Formula & System & Theory & Remark & Change in the ideal tensile strength from the perfect crystal's (that being pulled the same way in its smallest cell) [%] \\
\hline
symmetric tilt grain boundary (202̄1)[12̄10] in hexagonal close-packed ruthenium & tensile loading along the GB normal, 0 K, lateral cell constrained, 44 sites, minimum in-plane width 2.7 Å, GBs 13 Å apart & r2SCAN & not checked against measurements & -26.5 \\